Calculated properties

Ge2 Pd6 Si1 [P-62m, #189], P-62m configuration, 42% heteroatomic pairs
functional: DFT-PBE
E_form: -0.57 eV atom⁻¹

Ge2 Pt1 [I4/mmm, #139]
functional: DFT (LDA)
remark: doubtful: it includes the strain energy of another functional's geometry
total-energy difference E − E_Pnnm: 396.0 meV/atom